Q: What does r2SCAN meta-GGA give for LaLiTl (P-6m2, no. 187)?
A: The formation energy is -0.40 eV/atom.

Task: estimate the r2SCAN meta-GGA result for Sc3Tc (P63/mmc, no. 194).
Answer: formation energy -0.04 eV/atom

Q: What does r2SCAN meta-GGA give for SrAgAs (P63/mmc)?
A: The formation energy is -0.92 eV/atom.

Task: estimate the r2SCAN meta-GGA result for C3Nb2Ti (Immm, no. 71).
Answer: formation energy -0.78 eV/atom